First-principles data

When GaP0.6As0.4 (alloy, F-43m) is measured, the smallest direct gap is 2.16 eV (polycrystal, 1e+17 carriers per cm³, 300 K, electroreflectance). At the DFT (PBE) level, As₂Ga₅P₃ (space group R3m) ((0001) biaxial strain, ε = +1.2%) shows a calculated direct gap Eg,dir of 0.744 eV.